Al3InSe10 (P1) | r²SCAN+D3(BJ) | reciprocal of the direction-averaged inverse hole effective mass 1.309 m_0 | ΔH$_{mix}$ relative to In$_2$Se$_5$ (Cc) and Al$_2$Se$_5$ (Cc) 8.713 meV per atom
Ga$_2$SeS (Imm2, #44), 2D slab, 1-layer | r²SCAN+D3(BJ) (remark: doubtful) | reciprocal of the direction-averaged inverse hole effective mass 3.216 m_0
Cd$_2$Zn$_3$MgS$_2$Se$_4$ (Cm, #8) | DFT-r2SCAN | reciprocal of the direction-averaged inverse hole effective mass 0.409 m_0 | ΔH$_{mix}$ relative to MgZn$_5$S$_2$Se$_4$ (Cm) and MgCd$_5$S$_2$Se$_4$ (Cm) 10.76 meV per atom
Te2SeSO8 (Cm) | DFT-r2SCAN | reciprocal of the direction-averaged inverse hole effective mass 3.494 m_0 | ΔH$_{mix}$ relative to TeSeO$_4$ (Ima2) and TeSO$_4$ (Ima2) -0.844 meV per atom
Sn$_4$K$_2$Se$_5$S$_3$ (P1, #1) | DFT-r2SCAN | reciprocal of the direction-averaged inverse hole effective mass 2.450 m_0 | ΔH$_{mix}$ relative to KSn$_2$Se$_4$ (Cm) and KSn$_2$S$_4$ (Cm) 2.462 meV per atom
SnZn$_2$Se$_3$S (Cm, #8) | DFT-PBEsol | reciprocal of the direction-averaged inverse hole effective mass 0.248 m_0 | optical transition energy (median) 4.495 eV | ΔH$_{mix}$ relative to Zn$_2$SnSe$_4$ (P-42m) and Zn$_2$SnS$_4$ (P-42m) 3.178 meV per atom
LaCO$_3$F (P-62m, #189) | DFT-PBEsol (remark: doubtful) | reciprocal of the direction-averaged inverse hole effective mass 2.175 m_0
ZnInLaSe$_3$ (P2$_1$/m, #11) | DFT-HSE06 | reciprocal of the direction-averaged inverse hole effective mass 0.388 m_0 | modulus of rigidity (Hill average) 13.78 GPa | aggregate Young's modulus Y (VRH) 33.65 GPa | Voigt-Reuss-Hill Poisson ratio ν$_{VRH}$ 0.221 | longitudinal wave velocity of the polycrystalline aggregate 2.788 km/s | polycrystalline transverse sound velocity 1.669 km/s